Simulation summary

Formula & Space group & Case & Theory & Remark & Result \\
\hline
Y$_2$S$_2$BrI & Pmm2 & lattice fixed to that of Sc$_2$S$_2$BrI & r2SCAN0 & - & computed minimum direct energy gap 3.818 eV \\
Cd5ZnSe4Te2 & P3m1 & - & SCAN0 & - & computed minimum direct energy gap 1.659 eV \\
Ba2CdWO6 & I4/m, no. 87 & - & SevenNet-l3i5 (machine-learned potential) & - & wavenumber of the lowest-lying optical phonon at the Brillouin zone centre (negative if imaginary) 11.84 cm-1 \\
Cs$_2$Sn$_2$PSb & P3m1 & - & GGA-PBEsol & - & elastic-constant Debye temperature T$_D$ 171.1 K \\
ordered CoSn$_{0.25}$Ge$_{1.75}$ & P-43m & - & SevenNet-0 (machine-learned potential) & - & v$_t$ (polycrystal) 1.250 km/s; elastic-constant Debye temperature T$_D$ 168.8 K \\
NaSrP & F-43m & - & PET-OMAD-S (machine-learned potential) & - & V/N 28.4 Å³ per atom \\
LiCd2AlSe4 & I-42m & - & r²SCAN & - & computed minimum direct energy gap 2.208 eV \\
MgCdHgS$_3$ & P3m1 & - & GGA-PBEsol & doubtful & mean high-frequency relative permittivity 6.979; directionally averaged lattice thermal conductivity κ$_L$ at room temperature 3.341 W/mK; lattice thermal conductivity perpendicular to the c axis at room temperature 4.178 W/mK; lattice contribution to the c-axis thermal conductivity at room temperature 1.667 W/mK; average lattice thermal conductivity of the isotopically pure crystal at room temperature 3.406 W/mK; static refractive index n(0) averaged over directions 2.642 \\